{"compound": "wurtzite cadmium(II) telluride", "system": "(10-10)-oriented surface, 15.9 Å thick", "method": "DFT-PBE", "IP [eV]": 5.25, "experiment": "CdTe (F-43m): ionisation energy 5.72 eV"}
{"compound": "Al7InN8", "space_group": "#156", "method": "DFT-PBEsol", "InN–AlN mixing energy (P63mc endmembers as reference) [meV atom⁻¹]": 33.72}